PdRuTi4 (space group P4/mmm), under biaxial strain of -3% in the (001) plane by HISS → lowest optical phonon at the zone centre (negative if imaginary) 96.62 cm⁻¹
MgGaInSe2Te2 (space group C2) by PET-MAD-S 1.6 (machine-learned potential) → lowest optical phonon at the zone centre (negative if imaginary) 61.18 cm⁻¹
AlGa3P2Sb2 (space group P3m1), at the lattice parameters of Ga3AlAs2Sb2 by GGA-PBEsol → lowest optical phonon at the zone centre (negative if imaginary) 39.10 cm⁻¹
CuCd2 (space group I4/mmm) by GGA-PBEsol → lowest optical phonon at the zone centre (negative if imaginary) 84.66 cm⁻¹